GGA-PBEsol predicts that interstitial S at the asymmetric 70° grain boundary (10 -6 -4 1)/(8 -6 -2 -9) in hcp Ru (site ranked 55 of 76 from the most stable by a learned potential, 0.99 solute atoms per nm²) (remark: not checked against measurements) has a segregation energy from its most stable site in bulk Ru (negative if bound) of -0.87 eV.